| formula | space group | case | theory | remark | formation energy E_f [eV] |
|---|---|---|---|---|---|
| Sc4AuAg2In | R-3m | neutral Au-on-Sc antisite (14-fold site), 32-atom cell, from the pure elements | AM05 | doubtful: it includes the strain energy of another functional's geometry | 0.3 |
| CuFeK2C6N6 | P-1 | neutral point defect Vac_{N} (site 3 of 3), 32-atom supercell, referenced to the pure elements | LDA | doubtful: it includes the strain energy of another functional's geometry | 3.5 |
| CuNiBa2 | R3m | neutral point defect Vac_{Cu}, 28-atom supercell, referenced to the pure elements | HSE06 | doubtful: it includes the strain energy of another functional's geometry | 0.4 |
| Al2V5C3 | R-3m | neutral point defect C_{i}, 40-atom supercell, referenced to the pure elements | LDA | doubtful: it includes the strain energy of another functional's geometry | 1.7 |
| AgPtLa2Mg4 | Amm2 | neutral point defect Vac_{Mg} (next to 2 Ag, 5 La, 4 Mg and 1 Pt), 32-atom supercell, referenced to the pure elements | PET-OMat-S (machine-learned potential) | - | 1.3 |
| AuMn2N | R-3m | neutral point defect Vac_{Mn}, 28-atom supercell, referenced to the pure elements | r2SCAN | - | 1.4 |
| Mo8V | I4/mmm | neutral point defect Va_{Mo} (next to 6 Mo and 2 V), molybdenum-rich, 27 atoms/cell | PET-OMAD-S (machine-learned potential) | - | 3.3 |
| RuIrO4 | I41md | neutral Ru vacancy, 24-atom cell, from the pure elements | SevenNet-0 (machine-learned potential) | - | 3.5 |
| ordered Zr0.6Ti0.4N | I4/mmm | neutral point defect Ti_{Zr} (site 2 of 2), 50-atom supercell, referenced to the pure elements | PET-OMat-S (machine-learned potential) | - | 0.1 |
| U2AsN2 | P-3m1 | neutral point defect Vac_{As}, 30-atom supercell, referenced to the pure elements | PET-OMat-S (machine-learned potential) | - | 3.0 |
| PtNb4 | Fmmm | neutral point defect Nb_{Pt}, niobium-rich, 35 atoms/cell | SevenNet-l3i5 (machine-learned potential) | - | 0.0 |
| demicheleite-(I) (BiSI) | Pnma | neutral Bi vacancy, 24-atom cell, from the pure elements | MACE-MPA-0+D3(BJ) (machine-learned potential) | - | 2.8 |
| Zn3HgSeTe3 | Amm2 | neutral point defect Vac_{Zn} (next to 2 Se and 2 Te), 32-atom supercell, referenced to the pure elements | optPBE-vdW | doubtful: it includes the strain energy of another functional's geometry | 1.5 |
| GaPd3Ca2 | R-3m | neutral point defect Vac_{Ga}, 24-atom supercell, referenced to the pure elements | HSE06 | doubtful: it includes the strain energy of another functional's geometry | 2.4 |
| CaMg8Y3 | P3m1 | neutral C interstitial, 36-atom cell, from the pure elements | r2SCAN+rVV10 | doubtful: it includes the strain energy of another functional's geometry | 0.5 |
| VTa2NbC4 | R3m | neutral Nb vacancy, 32-atom cell, from the pure elements | AM05 | doubtful: it includes the strain energy of another functional's geometry | 5.2 |
| AgNi4La2P3 | P-4m2 | neutral point defect Vac_{Ni} (site 1 of 3), 30-atom supercell, referenced to the pure elements | r2SCAN | doubtful: it includes the strain energy of another functional's geometry | 0.5 |
| Y2SSe2 | Immm | neutral point defect Se_{S}, 35-atom supercell, referenced to the pure elements | MS-B86bl | doubtful: it includes the strain energy of another functional's geometry | 0.3 |
| AlW2V3 | P4/mmm | neutral point defect W_{Al}, 24-atom supercell, referenced to the pure elements | revTPSS | doubtful: it includes the strain energy of another functional's geometry | 0.6 |
| Al5InP6 | C222 | neutral point defect P_{i}, 24-atom supercell, referenced to the pure elements | vdW-DF3-opt1 | - | 3.2 |
| Rb2NiF4 | I4/mmm | neutral Rb vacancy, 28-atom cell, from the pure elements | N12 | doubtful: it includes the strain energy of another functional's geometry | 4.3 |
| La3Bi2Te | P-3m1 | neutral Te vacancy, 24-atom cell, from the pure elements | r2SCAN+SOC | doubtful: it includes the strain energy of another functional's geometry | 4.7 |
| Mo3WS3Te5 | Pm | neutral point defect S_{Te} (site 2 of 5), 24-atom supercell, referenced to the pure elements | SCAN+rVV10 | doubtful: it includes the strain energy of another functional's geometry | -0.9 |
| Ga2Co2Sr | I4/mmm | neutral point defect Co_{Ga}, 25-atom supercell, referenced to the pure elements | r2SCAN | - | 1.1 |
| Sn12ScLa3 | P4/mmm | neutral point defect Vac_{Sn} (site 1 of 5), 32-atom supercell, referenced to the pure elements | r2SCAN+SOC | doubtful: it includes the strain energy of another functional's geometry | 0.6 |
| Ag5Pt7 | C2/m | neutral point defect Vac_{Pt} (next to 6 Ag and 6 Pt), silver-rich, 36 atoms/cell | r2SCAN | - | 1.6 |
| Sc2AuGa3 | P3m1 | neutral Sc interstitial, 36-atom cell, from the pure elements | PET-OMAD-S (machine-learned potential) | - | 1.9 |
| TiHf3Ba4O12 | Amm2 | neutral point defect Vac_{O} (site 1 of 5), 40-atom supercell, referenced to the pure elements | PBEsol | - | 6.4 |
| SrAuAs | P63/mmc | neutral As vacancy, 24-atom cell, from the pure elements | r2SCAN | doubtful | 2.7 |
| Nb3Ge2 | P4/mbm | neutral point defect Vac_{Nb} (4-fold site), germanium-rich, 30 atoms/cell | r2SCAN | - | 1.1 |
| La8SnSb3Te4 | R-3m | neutral B interstitial, 32-atom cell, from the pure elements | PBEsol | - | 2.0 |
| Sn2Ge2SeTe3 | R3m | neutral point defect Vac_{Se}, 32-atom supercell, referenced to the pure elements | MACE-MPA-0 (machine-learned potential) | - | 1.6 |